Computed values

hybrid DFT (HSE06) gives Ca2AgSn in Fm-3m a density of states within about 0.2 eV of the Fermi level of 0.351 states/eV per atom and a mean Fermi velocity of 6.997 10⁵ m/s.